Ca3SnS4 (space group P4/mmm), (001)-oriented surface, top layer half a plane of SnS, then CaS by DFT-r2SCAN → calculated surface bandgap E_g 0.55 eV
CsCuS4 (space group P212121), (011)-oriented surface, top layer Cs, then S, from the bulk band edges by r2SCAN+rVV10 → ionization potential (IP) 4.02 eV
zinc-blende carborundum, Ca-for-Si substitution (Ca_Si) by r2SCAN with HSE06 band edges → full width at half maximum of the emission band at room temperature for electron capture at charge +1 0.39 eV
magnesium germanium nitride (MgGeN2) (space group Cm), Ce-for-Mg substitution (Ce_Mg), 2a site at (0.25, 0, 0.75) by r2SCAN with HSE06 band edges (remark: further charges may be stable) → ZPL of the conduction-band-to-defect transition (initial charge state +2) 1.58 eV, relaxation energy for electron capture in charge state +2 0.51 eV, mean energy of the phonons coupled to electron capture by a center of charge +2 76 meV, lower bound on the electron–phonon coupling strength (Huang–Rhys S) for electron capture at defect charge +2 6.7, classical NMP barrier (e⁻ capture, initial charge state +2) 0.56 eV, E_em (radiative e⁻ capture, initial charge +2) 1.07 eV
Ba5Si2N6 (space group P212121), Si self-interstitial (Si_i) by DFT-HSE06 → trap level E_t − E_v (+/0) 1.72 eV, donor ionization energy (+/0) 0.76 eV
La5Co2 (space group C2/c), (110)-oriented surface, top layer La, then Co by DFT-r2SCAN → workfunction 2.54 eV
Y5Bi4Se (space group I4/m), (100)-oriented surface, top layer half a plane of YSe, then YBi by r2SCAN+rVV10 → γ_surf 0.88 J/m²
KZn(BH4)Cl2 (space group P21/m), (10-1)-oriented surface, top layer Cl, then H and ZnBH2, from the bulk band edges by DFT-HSE06 → ionization potential (IP) 9.00 eV
Nb3SiC (space group Cmcm), (130)-oriented surface, top layer Si, then Nb by DFT-r2SCAN → γ_surf 1.95 J/m²
Ga5As3Se3 (space group Pmm2), As-on-Se antisite (As_Se), Wyckoff site 2h, x = 0.5, y = 0.35, z = 0.28, growth conditions giving the lowest defect formation energy by r2SCAN+rVV10 with HSE06 band edges (remark: further charges may be stable) → formation energy at the VBM for charge state 0 0.78 eV, formation energy at the VBM for charge state -1 1.17 eV
tetraboron carbide (B4C) (space group Cm), neutral vacancy on the C sublattice (V_C), 2a site (0.57, 0, 0.92), C-rich conditions by DFT-r2SCAN → defect formation energy 2.90 eV
pyrite-type magnesium dioxide, (100)-oriented surface, top layer O, then Mg, from the bulk band edges by DFT-r2SCAN → ionization potential (IP) 6.15 eV
9R-barium manganese trioxide (space group R-3m), (01-12)-oriented surface, top layer half a plane of O, then Ba, from the bulk band edges by r2SCAN+U → ionization potential (IP) 4.99 eV
monoclinic hafnium(IV) oxide, Ba–H defect pair (Ba_Hf–H_i) by DFT-r2SCAN → trap level E_t − E_v (-/3-) 3.51 eV
Ba4Sb6O19 (space group I23), C-for-O substitution (C_O), Wyckoff site 24f, x = 0.02, y = 0.29, z = 0.66, optimal growth conditions for forming this defect by r2SCAN with HSE06 band edges → formation energy at the VBM for charge state +4 3.71 eV, formation energy at the VBM for charge state +3 4.14 eV, formation energy at the VBM for charge state +2 4.03 eV, formation energy at the VBM for charge state +1 5.47 eV, formation energy at the VBM for charge state -1 8.69 eV, formation energy at the VBM for charge state -2 12.00 eV
AgMg2InTe4 (space group I-42m), vacancy on the In sublattice (V_In), defect formation energy minimized over growth conditions by r2SCAN+rVV10 with HSE06 band edges → formation energy at the VBM for charge state +3 1.93 eV, formation energy at the VBM for charge state +2 1.84 eV, formation energy at the VBM for charge state 0 2.43 eV, formation energy at the VBM for charge state -1 3.35 eV, formation energy at the VBM for charge state -2 4.44 eV, formation energy at the VBM for charge state -3 6.17 eV
silver bismuth sulphide (AgBiS2) (space group R-3m), Bi-on-Ag antisite (Bi_Ag) by DFT-HSE06 (remark: further charges may be stable) → trap level E_t − E_v (2+/+) 1.11 eV, trap depth E_c − E_t (2+/+) 0.00 eV, trap level E_t − E_v (+/0) 1.11 eV, donor ionization energy (+/0) 0.00 eV
HfN1−xCx (x = 0.5) (space group Fm-3m), configurationally random alloy by DFT-r2SCAN → average volume per atom 12.1 Å3/atom
Nb3B4 (space group Immm), dilute Si solute by DFT-r2SCAN (remark: it replaces B) → ΔH_sol at saturation 1.35 eV, solute relaxation volume 8.0 Å³ per solute atom
hexagonal digallium trisulfide, Zn-for-Ga substitution (Zn_Ga), Wyck. 6a, frac. coords. 0.01 0.33 0, most defect-favoring growth limit by r2SCAN with HSE06 band edges (remark: further charges may be stable) → formation energy at the VBM for charge state 0 0.97 eV, formation energy at the VBM for charge state -1 1.76 eV
wurtzite AlN (space group P63mc), Ga on Al's site next to Hf on Al's site by PBE0 → trap level E_t − E_v (+/0) 5.33 eV, acceptor ionization energy (0/-) 5.41 eV
BaxCa1−xWO4 (x = 0.5) (space group C2/c), configurationally random alloy by DFT-HSE06 → calculated band gap in the presence of spin-orbit coupling 5.97 eV, calculated band gap bowing parameter 0.09 eV
Pr3AsS5Cl2 (space group Cc), (010)-oriented surface, top layer 2 Cl, then 3 Pr, As and 2 S by DFT-r2SCAN (remark: 4f levels left out) → filled surface-state position with respect to the VB maximum 0.25 eV, lowest empty surface level below the bottom of the conduction band 0.34 eV, average surface stress (f_xx + f_yy)/2 (positive in tension) 0.1 N/m
BaGeSiS4 (space group P21/m), (001)-oriented surface, top layer 2 S, then BaGeSi, from the bulk band edges by DFT-HSE06 → electron affinity 2.65 eV